First-principles data

[HSE06] O-vacancy–2H complex near the interface of a HfO2 overlayer on Ge(001), interface 1 (upper Ge(001) against HfO2) + 0.4 Å into a-HfO2 (remark: one site in one model; one charge is only metastable; the passivant doesn't stay bonded at the defect; an unsure charge correction; this method missed its lab check): (+3/+2) charge transition level above the Ge VBM = -0.30 eV
[TASK] interstitial H near the interface of GeO2 on Ge(111), 2.2 Å into the amorphous GeO2 from interface 1, bonded to 1 O at charge +1, bonded to 1 O at charge -1 (remark: one site in one model; a metastable level in HSE06; the H stays a proton, with its electrons on the stack's own atoms; the same calculation in HSE06 missed its lab check): (+1/0) charge transition level above the Ge VBM = 0.68 eV
[HISS] interstitial O near the interface of Al2O3 on Ge(001), 0.5 Å into the Ge from interface 2, the lower (001) face of Ge against Al2O3, bonded to 3 Ge at charge 0, bonded to 1 Al + 2 Ge at charge -2 (remark: one site in one model; one charge is only metastable; includes a wider rearrangement of the stack; the defect moves or rebonds away from this site; not converged with the cell's size; its depth differs with its charge; the same calculation in HSE06 missed its lab check): (0/-2) charge transition level above the Ge VBM = 1.21 eV, (-1/-2) charge transition level above the Ge VBM = 1.33 eV